Calculations on the gas-phase reaction Si(CH3)2(N(CH3)2)2 + SiH3NHSiH3 → Si(CH3)2(N(CH3)2)(N(SiH3)2) + HN(CH3)2 (second reactant: a molecular model of an imide bridge; surface modeled: silicon nitride) with PBE0-D3(BJ)//ωB97X-D3(BJ) (remark: not checked against measurements) yield a singlet TS enthalpy relative to isolated reactants (T = 298 K) of 98.3 kJ/mol. Calculations on the gas-phase reaction Ni(acac)2 + H2 → NiH(acac) + Hacac (acac: acetylacetonato) with ωB97M(2)//PBE0-D3(BJ) (remark: not checked against measurements; the saddle lies below the separated products; a ground state's spin is unsure; the products need a change of spin; oxidative addition wasn't searched) yield a single-step enthalpy barrier at 298 K from separated reactants of 127.0 kJ/mol. With ωB97M-V//ωB97X-D3(BJ), we obtain for the gas-phase protolysis Ti(N(CH3)2)4 + CH3OH → Ti(N(CH3)2)3(CH3O) + HN(CH3)2 (remark: this method missed its lab check on activation energies) a singlet TS enthalpy relative to isolated reactants (T = 298 K) of -7.1 kJ/mol. Calculations on the gas-phase reaction W(OiPr)6 → W(OH)(OiPr)5 + propene with ωB97M(2)//PBE0-D3(BJ) (remark: not checked against measurements) yield an enthalpy of activation, ΔH‡, at T = 298 K for one step of 228.6 kJ/mol. With CCSD(T)//ωB97X-D3(BJ), we obtain for the gas-phase protolysis SiHCl3 + CH3CH(CH3)OH → SiCl3OCH(CH3)2 + H2 (remark: the same calculation in ωB97M-V missed its lab check on activation energies) a singlet TS enthalpy relative to isolated reactants (T = 298 K) of 115.3 kJ/mol. Calculations on the bimolecular gas-phase abstraction step OH + SiH3N(CH3)2 → H2O + SiH2N(CH3)2 with r2SCAN-D4//ωB97X-D3(BJ) (remark: the same calculation in ωB97M-V missed its lab check on activation energies) yield a doublet TS enthalpy relative to isolated reactants (T = 298 K) of -24.3 kJ/mol. With ωB97M-V//ωB97X-D3(BJ), we obtain for the silyl-transfer reaction TaF5 + Si2H6 → Ta(SiH3)F4 + SiH3F in the gas phase (remark: not checked against measurements) a singlet TS enthalpy relative to isolated reactants (T = 298 K) of 101.5 kJ/mol. With ωB97M-V//PBE0-D3(BJ), we obtain for the gas-phase reaction SiMe3(NC4H8) + NH3 → SiMe2(NH2)(NC4H8) + CH4 (NC4H8: pyrrolidino) (remark: not checked against measurements; the barrier from the reactants' complex may be much higher) a single-step enthalpy barrier at 298 K from separated reactants of 205.4 kJ/mol, a one-step Gibbs activation energy at 298 K and 1 bar with respect to the free reactants of 253 kJ/mol, a one-step Gibbs activation energy at 500 K and 1 bar with respect to the free reactants of 286 kJ/mol and a one-step Gibbs activation energy at 700 K and 1 bar with respect to the free reactants of 318 kJ/mol. With r2SCAN-D4//PBE0-D3(BJ), we obtain for the gas-phase reaction SiCl3(OiPr) → SiCl3(OH) + propene (remark: not checked against measurements) an enthalpy of activation, ΔH‡, at T = 298 K for one step of 201.2 kJ/mol. With ωB97M-V//PBE0-D3(BJ), we obtain for the gas-phase reaction Ag(NMe2) → AgH + MeN=CH2 (remark: not checked against measurements) an enthalpy of activation, ΔH‡, at T = 298 K for one step of 138.6 kJ/mol, a single-step barrier height in Gibbs free energy at 298 K and 1 bar of 136 kJ/mol, a single-step barrier height in Gibbs free energy at 500 K and 1 bar of 135 kJ/mol and a single-step barrier height in Gibbs free energy at 700 K and 1 bar of 135 kJ/mol. With r2SCAN-D4//PBE0-D3(BJ), we obtain for the gas-phase reaction SiCl3(NHEt) → SiCl3(NH2) + C2H4 (remark: not checked against measurements) an enthalpy of activation, ΔH‡, at T = 298 K for one step of 282.9 kJ/mol. With r2SCAN-D4//ωB97X-D3(BJ), we obtain for the gas-phase reaction CoCp2 + Si(OH)4 → Co(OSi(OH)3)Cp + CpH (second reactant: a molecular model of a silanol, in a model with no Si-H; surface modeled: silica) (remark: not checked against measurements; the saddle lies below the separated products; part of the path wasn't followed, so the barrier may be higher) a doublet TS enthalpy relative to isolated reactants (T = 298 K) of 69.2 kJ/mol. With r2SCAN-D4//PBE0-D3(BJ), we obtain for the gas-phase reaction Ge2H6 + NH3 → GeH3(NH2) + GeH4 (remark: not checked against measurements; the barrier from the reactants' complex may be much higher) a single-step enthalpy barrier at 298 K from separated reactants of 171.8 kJ/mol. With ωB97M-V//PBE0-D3(BJ), we obtain for the gas-phase reaction Zr(MeCp)2Me(OMe) + NH3 → Zr(MeCp)Me(NH2)(OMe) + MeCpH (remark: not checked against measurements; the barrier from the reactants' complex may be much higher) a single-step enthalpy barrier at 298 K from separated reactants of 143.9 kJ/mol, a one-step Gibbs activation energy at 298 K and 1 bar with respect to the free reactants of 187 kJ/mol, a one-step Gibbs activation energy at 500 K and 1 bar with respect to the free reactants of 219 kJ/mol and a one-step Gibbs activation energy at 700 K and 1 bar with respect to the free reactants of 250 kJ/mol. With PBE0-D3(BJ)//ωB97X-D3(BJ), we obtain for the gas-phase abstraction Co(acac)2 + H → Co(CH3C(O)CHC(CH2)O)(acac) + H2 (acac: acetylacetonate) (remark: the same calculation in ωB97M-V missed its lab check on activation energies) an activation enthalpy at 298 K (from separated reactants, quintet path) of 14.1 kJ/mol. Calculations on the gas-phase protolysis Ru(CH3)Cp(CO)2 + CH3OH → Ru(CH3O)Cp(CO)2 + CH4 with r2SCAN-D4//ωB97X-D3(BJ) (remark: the same calculation in ωB97M-V missed its lab check on activation energies) yield a singlet TS enthalpy relative to isolated reactants (T = 298 K) of 174.1 kJ/mol.